Computed values

r2SCAN molecular dynamics predicts that the recoil ejection of Ge from the surface of initially bare Ge(100), with buckled dimers (p(2×2)), then modified (added O: 1.6 per nm²) (kick along the outward normal to the Ge atom, which has 3 Ge-Ge and 2 Ge-O bonds to the surface and lies 0.82 Å below the highest atom, 1.28 nm² cell at 0 K, one trajectory after a recoil of 5.984 eV, the departing fragment being the kicked atoms with any ligands that hung on them, less any that have broken away) has a kinetic energy of the leaving fragment in the normal direction, t = 146.99 fs of 0.49 eV, a kinetic energy of the leaving fragment in the normal direction, t = 197.99 fs of 0.31 eV and a kinetic energy of the leaving fragment in the normal direction, t = 257.98 fs of 0.22 eV.

DFT-HSE06 gives a complex of tantalum on the hafnium site and barium on the hafnium site in monoclinic hafnia (P2$_{1}$/c, monoclinic) (charge -2, spin 1/2, about C1 symmetry, nucleus: O with 1 Ta at 2.06 Å and 2 Hf at 2.08 to 2.14 Å, 2.06 Å from the atom with the most spin) a ¹⁷O A-tensor eigenvalue of smallest magnitude of -3.31 MHz, an intermediate-magnitude principal value of the ¹⁷O hyperfine tensor of 6.27 MHz, a ¹⁷O principal hyperfine coupling constant (largest in magnitude) of 8.15 MHz and a core-polarization contribution to the ¹⁷O isotropic hyperfine coupling constant of 0.98 MHz.

G0W0@ωB97X-D3(BJ)//ωB97X-D3(BJ) predicts that gaseous TaBr2 (name: tantalum dibromide) (remark: not checked against measurements; a ground state's spin is unsure) has a binding energy of occupied level 1, counted from the highest, with levels of like energy grouped of 8.0 eV, a binding energy of occupied level 2, counted from the highest, with levels of like energy grouped of 8.9 eV, a binding energy of occupied level 3, counted from the highest, with levels of like energy grouped of 11.2 eV, a binding energy of occupied level 4, counted from the highest, with levels of like energy grouped of 11.6 eV, a binding energy of occupied level 5, counted from the highest, with levels of like energy grouped of 11.6 eV and a binding energy of occupied level 6, counted from the highest, with levels of like energy grouped of 13.4 eV.

r2SCAN+rVV10 gives a shorted capacitor of wurtzite Al0.67Sc0.33N (0001) between Pt(111) electrodes (8 cation planes thick, ordered alloy with zigzag chains of the rarer cation, fcc Pt strained to fit the film, abrupt single-domain model, polarized from bottom to top, with one added H atom in the top electrode, one per 55 Å², neutral cell, planes counted from the interface that the polarization points away from) (remark: not checked against measurements) an energy shift of the bands in cation layer 1 upon defect formation (E$_{F}$ set to zero) of -0.01 eV, an energy shift of the bands in cation layer 2 upon defect formation (E$_{F}$ set to zero) of -0.03 eV, an energy shift of the bands in cation layer 3 upon defect formation (E$_{F}$ set to zero) of -0.05 eV, an energy shift of the bands in cation layer 4 upon defect formation (E$_{F}$ set to zero) of -0.06 eV, an energy shift of the bands in cation layer 5 upon defect formation (E$_{F}$ set to zero) of -0.07 eV and an energy shift of the bands in cation layer 6 upon defect formation (E$_{F}$ set to zero) of -0.10 eV.

ωB97M-V//ωB97X-D3(BJ) gives gaseous TeCl(NHtBu) (name: (tert-butylamido)chlorotellurium) a ΔE for anion relaxation from the neutral equilibrium structure of -1.28 eV.

DFT-r2SCAN gives a Zn atom (bonded to 5 O; 3.82 Å from the defect) at an O vacancy (charge 0; the missing O was bonded to 2 In and 2 Zn; nearest metals In at 1.5 Å, Zn at 1.9 Å, Zn at 2.4 Å, In at 2.5 Å and Zn at 2.9 Å) in In-Zn-O in the amorphous phase (In:Zn at. ratio 1:2) (remark: not checked against measurements; a learned potential made the glass; includes a lasting rearrangement of the glass; with the core hole its sign may differ) an initial-state Zn 1s core-level shift (CLS) from the mean Zn binding energy in the defect-free film of -0.39 eV and a ΔE$_{B}$(Zn 1s, initial state) with respect to the same site in the defect-free cell of -0.14 eV.

r2SCAN+rVV10//rev-vdW-DF2 predicts that AlH(CH$_{3}$)$_{2}$(ads) → AlH(CH$_{3}$)(ads) + CH$_{3}$(ads) on Al$_{3}$Ta(110) (Al termination, Ta precoverage 17.9 nm⁻²) (A = 1.4 nm²) (remark: the same calculation in rev-vdW-DF2 missed its lab check on clean surfaces' barriers; it may split as it lands; the barrier may be too high, as the path starts above the reactants' lowest state; further bonds break past the saddle) has an activation energy from the adsorbed reactant of 0.31 eV.

r2SCAN ΔSCF on r2SCAN+rVV10 geometries gives a Cl atom (bonded to In, and to Rh of the surface; one of 3 alike) of intact adsorbed InCl3 on clean Rh(111) (at a coverage of 1.01/nm²) (remark: not checked against measurements; at best metastable, as a reacted form is lower) a BE(Cl 2p3/2) + Φ(adsorbate-free surface) − BE(Cl 2p3/2, Cl bonded to In in InCl$_{3}$ gas) of -3.11 eV, a Cl 2p3/2 BE shift, initial-state part (adsorbate-free surface WF added, reference: Cl bonded to In in gas-phase InCl$_{3}$) of -0.03 eV and an electronic relaxation part of the work-function-corrected chlorine 2p3/2 XPS shift vs. Cl attached to In in InCl$_{3}$ vapour (Φ of the adsorbate-free surface added) of -3.08 eV.

DFT-PBEsol gives the band of the La-O stretch of O bonded to La and Mo (mixed with the Mo-O stretch of O bonded to three La and Mo; the higher in wavenumber of 2 such; one mode per cell) at the reacting site after the step MoO2Cl2 → MoO2Cl* + Cl* on bare hexagonal La2O3(0001) (1.2 nm² cell) (remark: such values missed their lab check in r2SCAN+rVV10; the product may have lower forms) a band position (harmonic approximation) of 463 1/cm.

DD-PBE0 on HSE06 geometries gives Mn on Si's site in zinc-blende SiGe (F-43m) (an ordered alloy, charge +1, spin 1, about Td symmetry, nucleus: Si with 4 Ge at 2.40 Å, 5.55 Å from the atom with the most spin, mean of 6 alike) (remark: may be spin-contaminated) a spin-up minus spin-down electron count in the atom's Voronoi cell of -0.001 electrons.

RPBE on r2SCAN geometries predicts that substitutional chromium in Re (rhenium) (P6$_{3}$/mmc, hexagonal) has a Cr magnetic moment of 0.73 μ_B.

binary-encounter-Bethe (BEB) theory on Hartree-Fock orbitals with an ωB97M-V threshold gives gaseous PO(OMe) (name: methoxooxophosphorus) (remark: this method missed its lab check) a σ$_{max}$ (total electron-impact ionization) of 8.05 Å².

DFT-r2SCAN gives a complex of silicon on the gallium site and aluminum on the gallium site in β-gallium(III) oxide (defect charge +1, pair on a 6-fold Ga site and a 4-fold Ga site, point group Cs) a ⟨d(Si–O)⟩ over 4 O neighbors of the defect Si of 1.654 Å, a ⟨d(Al–O)⟩ over 3 O neighbors of the defect Al of 1.879 Å and a net integrated spin magnetization of 0 μ_B.

PBEsol ΔSCF on HSE06 geometries predicts that a Zr atom (bonded to 6 O at 2.03 to 2.29 Å and 1 H at 2.15 Å; bonded to the added H; 1.1 Å into the orthorhombic Hf0.5Zr0.5O2 from the interface) at interstitial H (charge -1; 0.4 Å into the amorphous SiO2 from the interface) in a stack of orthorhombic Hf$_{0.5}$Zr$_{0.5}$O$_{2}$(100) film on an amorphous SiO$_{2}$ substrate (remark: atoms' shifts narrowly missed their lab check; one small model of the interface; the alloy is an ordered stand-in) has a Zr 3d core-level binding-energy shift relative to the mean line inside the defect-free orthorhombic Hf$_{0.5}$Zr$_{0.5}$O$_{2}$ of -0.23 eV and a total minus initial-state Zr 3d binding-energy shift, both referenced to the average inside orthorhombic Hf$_{0.5}$Zr$_{0.5}$O$_{2}$ without the defect of 0.09 eV.

LAK on r2SCAN geometries gives an O atom (bonded to 2 Ga and 2 Zn; to 2 Ga and 1 Zn without the defect; 3.05 Å from the defect) at interstitial H (charge -1; as a hydroxyl; nearest metals Ga at 2.5 Å, Ga at 2.5 Å, Ga at 2.6 Å, Ga at 3.0 Å and Ga at 3.1 Å) in Ga-Zn-O in the amorphous phase (Ga:Zn at. ratio 2:1) (remark: such values missed their lab check; a learned potential made the glass; metals trap two of the electrons; includes a lasting rearrangement of the glass) a ¹⁷O quadrupole coupling C_Q (eQV_zz/h) of 3.06 MHz.

LAK on r2SCAN geometries predicts that Si$_{3}$Ge (P-4m2 phase) in which phosphorus substitutes for 0.521% of the silicon (1.9×10²⁰ P atoms per cubic centimeter) (ordered alloy, supercell with periodic neutral dopants, site neighbouring 4 Si, lattice constants from r2SCAN for the undoped host, -42m site, no spin-orbit) (remark: the same calculation in HSE06 missed its lab check; another form is close in energy, and other methods may prefer it) has a rigid-band optical mass m*$_{opt}$ along c of the undoped crystal at matched electron density of 0.315 m_e and an optical effective mass normal to c of the undoped host at the same electron density in the rigid-band approximation of 0.557 m_e.

DFT-HSE06 gives vacancy-mediated nitrogen diffusion on the oxygen sublattice in HfSiO$_{4}$ (hafnium orthosilicate) (I4$_{1}$/amd, tetragonal) (path: the lowest for long-range travel along one line, charge -1) (remark: a rival form or path lies close; not checked against measurements) a minimum eigenvalue of ΔP$_{ij}$ = P$_{ij}$(saddle) − ⟨P$_{ij}$(ground state)⟩, averaged over orientations, P being the elastic dipole tensor (positive for expansion) of 0.3 eV, a ΔP$_{2}$ (ΔP$_{1}$ ≤ ΔP$_{2}$ ≤ ΔP$_{3}$), principal values of the saddle-point elastic dipole minus the orientation-averaged ground-state dipole, positive = expansive of 5.5 eV and a maximum eigenvalue of the elastic dipole difference P$_{saddle}$ − ⟨P$_{gs}$⟩, with ⟨ ⟩ the average over orientations (positive = expansive) of 16.0 eV.

PBEsol on rescaled r2SCAN geometries gives interstitial Cl in Mo2C (Pbcn) (under 1 bar of Cl2, if no compound forms) (remark: not checked against measurements; the lowest interstitial has a host atom off its site, which may take a high barrier to reach; in the undisturbed crystal it would dissolve less, bind to vacancies more strongly and perhaps move faster) a log10 of the equilibrium concentration of dissolved Cl in atoms per host atom at 100 °C of -69.7, a log10 of the equilibrium concentration of dissolved Cl in atoms per host atom at 400 °C of -40.9 and a log10 of the equilibrium concentration of dissolved Cl in atoms per host atom at 800 °C of -27.5.

r2SCAN with half a core hole gives an O atom (neighbours Zn at 1.86 Å (which has 3 O), Ga at 1.92 Å (4 O), Zn at 2.14 Å (5 O), In at 2.27 Å (5 O); 3.47 Å from the defect) at an O vacancy (charge +2; the missing O was bonded to 1 In and 2 Zn; nearest metals Zn at 2.6 Å, Zn at 2.7 Å, In at 3.1 Å, Zn at 3.5 Å and Ga at 3.6 Å) in amorphous InGaZnO$_{4}$ quenched at 270 K/ps (broadened by 1 eV, energy scale aligned to the experimental peak of ZnO) (remark: such values missed their lab check; a learned potential made the glass; includes a lasting rearrangement of the glass) a location of the 5th of 5 maxima in the O K-edge absorption cross-section of 546.0 eV.

ωB97M-V//ωB97X-D3(BJ) gives the gas-phase dissociative ionization e⁻ + VCp(OH) → VCp + OH⁺ + 2 e⁻ (remark: not checked against measurements) a reaction threshold energy from thermochemistry at 0 K of 18.45 eV.

DFT-r2SCAN gives a Ga atom (with a share of the trapped electrons; neighbours O at 1.86, 1.91 and 2.05 Å; nearest metal Zn at 2.39 Å; 3.89 Å from the defect) at an O vacancy holding one H (charge -1; as H on metal; the missing O was bonded to 1 In, 1 Ga and 2 Zn; nearest metals Zn at 1.9 Å, Zn at 2.0 Å, Ga at 2.2 Å, In at 2.2 Å and Ga at 3.4 Å) in amorphous phase of In-Ga-Zn-O with 1:4:1 cation stoichiometry (remark: a learned potential made the glass; metals trap two of the electrons, and in HSE06 such forms are almost never as stable as charge +1; includes a lasting rearrangement of the glass) a number of s electrons gained within the atom's sphere on introducing the defect of 0.15.

DFT (LDA) predicts that an anatase cell of 16 TiO$_{2}$ units with 2 of its Ti sites occupied by W and 1 left vacant (lowest-energy configuration found, zero stress, space group C2, axes of the ideal anatase cell with a ≤ b) (remark: not checked against measurements) has a length of lattice vector a of 3.768 Å, a length of lattice vector b of 3.768 Å, a unit-cell edge length c of 9.353 Å, a V$_{cell}$/Z of 33.19 Å3 and a largest departure of a unit-cell angle from 90° of 0.2 °.

r2SCAN ΔSCF on HSE06 geometries gives an O atom (bonded to 3 Al at 1.80 to 2.06 Å; 5.1 Å from the defect's centre; 3.2 Å into the amorphous Al2O3 from the interface) at an O vacancy (charge 0; 1.2 Å into the amorphous Al2O3 from the interface) in a stack of amorphous InGa$_{3}$Zn$_{2}$O$_{8}$ capped with amorphous Al$_{2}$O$_{3}$ (remark: atoms' shifts narrowly missed their lab check; one small model of the interface; includes a wider rearrangement of the stack; atoms move off their sites) an O 1s binding energy shift relative to the average inside the defect-free amorphous Al$_{2}$O$_{3}$ of -0.02 eV.

PBE0-D3(BJ)//ωB97X-D3(BJ) gives the gas-phase ligand exchange Rh(EtCp)(chd) + Al(CH3)3 → Rh(CH3)(chd) + Al(EtCp)(CH3)2 (chd: 1,3-cyclohexadiene) (remark: not checked against measurements) a relative enthalpy ΔH of the singlet TS in step 1 of 2 at 298 K (separated reactants as zero) of 51.1 kJ mol⁻¹.

DFT-r2SCAN gives an O atom (bonded to 3 In and 1 Zn; 3.98 Å from the defect) at interstitial H (charge +1; as a hydroxyl; nearest metals In at 2.5 Å, Zn at 2.5 Å, In at 2.6 Å, In at 2.8 Å and In at 3.0 Å) in amorphous phase of In-Ga-Zn-O with 4:1:1 cation stoichiometry (remark: such values missed their lab check; a learned potential made the glass) a ¹⁷O quadrupole coupling C_Q (eQV_zz/h) of -2.84 MHz and an EFG asymmetry parameter η of 0.66.

ωB97M-V/SMD//B3LYP-D4 predicts that the aqueous cleavage of the Si-O bond of SiF3-OAl(OH)3⁻ (a cluster model of a silicate of Al) by water (3 additional explicit water molecules, pure water, associative mechanism) (remark: this method missed its lab check; the change with temperature is unreliable; the metal has fewer neighbors than in many solids, so may react far more easily than its film; the metal may hold too few waters; forms with a further bridge, which can be much lower, were left out) has a ΔG‡ at 80 °C (maximum rise in G from the reactants or any prior minimum) of 59.7 kJ mol⁻¹, a lg(k/s⁻¹) per bond from Eyring theory in pure H2O at 80 °C of 4.0, a ΔG‡ at 160 °C (maximum rise in G from the reactants or any prior minimum) of 76.7 kJ mol⁻¹ and a lg(k/s⁻¹) per bond from Eyring theory in pure H2O at 160 °C of 3.7.

r2SCAN on r2SCAN+rVV10 geometries gives one NH3 molecule in amorphous SiO$_{2}$ network averaging 1/6 OH group per Si atom (model stoichiometry Si$_{36}$O$_{75}$H$_{6}$) (at one cell's bottleneck, in a ring of 11 Si and 11 O atoms, centred 2.21 Å from the nearest atom of the undisturbed glass, closest contact H to O 2.02 Å) (remark: not checked against measurements; the glass is a bond-switching model; a lower path may be missing) an E$_{a}$ for permeation (highest transition state on the easiest route through the glass vs. the free gas) of 0.58 eV and an activation energy for diffusion, from the most stable site to the top of the easiest path through the glass of 1.28 eV.

DFT-r2SCAN predicts that chromium diffusing by the vacancy mechanism in NiAl (nickel monoaluminide) (Pm$\bar{3}$m, cubic) (at a Ni lattice site with a paired Ni vacancy, rich limits bounded by the pure elements or by spontaneously forming vacancies, no competing compounds included) (remark: this method missed its lab check; an upper bound; diffusion in real samples may be far faster) has an E$_{a}$ for diffusion, equilibrium c$_{v}$, Ni-rich of 3.85 eV and an E$_{a}$ for diffusion, equilibrium c$_{v}$, Al-rich of 2.79 eV.

rev-vdW-DF2 predicts that an ordered monolayer of the alcohol C8H18O (R-OH → RO* + H*, R = octyl, H* on a surface anion) on bare monoclinic ZrO2(-111) (4.51 molecules per nm², 2 per cell) (remark: not checked against measurements; protons moved, so the layer isn't quite the equation's product) has a monolayer formation energy per molecule from the uncoated substrate and the vapor (negative values favorable) of -1.81 eV and an energy change per unit area on reaction of the gas with the uncoated surface (negative if energy is released) of -8.2 eV/nm².

r2SCAN+rVV10 predicts that a gain peak (mostly the C-H stretch of CH3 bonded to N; the higher in wavenumber of 2 such) in the infrared difference spectrum (after less before, reacting groups only, field normal to the surface, 20 cm-1 line width) of the step Hf(NMe2)4 → Hf(NMe2)3* + NMe2* on bare Ru(0001) (1.0 nm² cell) (remark: not checked against measurements; the product may have lower forms) has an IR intensity gain per cell, expressed as a single line of equal peak height of 1.3 km/mol.

r2SCAN+rVV10 predicts that CO adsorbed on clean zinc-blende ZnS(110) (molecularly adsorbed at 0.82 per nm²) has a net charge of the adsorbed species by Bader partitioning of 0.03 e and a vacuum-level change caused by the adsorbate of -0.29 eV.

dielectric-dependent r2SCAN hybrid on r2SCAN geometries gives As on Se's site at the Se core of the 30° Shockley partial in ZnSe (F-43m) (Burgers vector 1/6⟨112⟩, line along ⟨110⟩, glide plane (111), lowest core structure found, one defect per 16.0 Å of line) (remark: the same calculation in r2SCAN missed its lab check in Si; includes the potential of a charged line, which depends on the cell) a binding energy to the dislocation (positive = attractive) for a mid-gap Fermi level, charge state +1 at the core and -1 in the bulk of 0.97 eV.